Computed values

Crystal & System & Method & Remark & Electric quadrupole interaction constant C_Q(⁶⁷Zn) [MHz] \\
\hline
low-density amorphous InGaZnO₄ (5.24 g/cm³) & Zn atom (bonded to 4 O; 2.90 Å from the defect) at an O vacancy holding one H (charge +1; as H on metal; the missing O was bonded to 2 In and 1 Zn; nearest metals In at 2.0 Å, In at 2.1 Å, Zn at 2.2 Å, Zn at 3.1 Å and Ga at 3.2 Å) & LAK on r2SCAN geometries & such values missed their lab check; a learned potential made the glass & 26.7 \\